Calculations on palladous oxide [Fm-3m, #225] with r2SCAN yield a computed direct band gap of 1.17 eV. Experimentally, PdO (P42/mmc) has an optical gap of 0.6 eV (298 K, diffuse reflectance). With HSE06, we obtain for As2Te3 [P21/c] a computed direct band gap of 1.37 eV. When it is measured, the band gap is 1.0 eV. With r2SCAN, we obtain for Y4GaN5 [Pmn21] a computed direct band gap of 1.03 eV. With r2SCAN+U, we obtain for NiF [P42/mmc] a computed direct band gap of 0.78 eV. Calculations on BiPtAlSe4 [C2/m, #12] with r2SCAN+rVV10 yield a computed direct band gap of 1.81 eV. With HSE06, we obtain for TcAs4 [P-1, #2] a computed direct band gap of 1.09 eV, a computed band-gap energy (incl. SOC) of 0.72 eV, a density of 6.92 g/cm^3 and an energy relative to competing phases of -17 meV atom⁻¹. Calculations on CoIr2S4 [Fd-3m, #227] with HSE06 yield a computed direct band gap of 1.58 eV. With r2SCAN, we obtain for ZrNbMoN5 [Cmc2_1, #36] a computed direct band gap of 1.76 eV.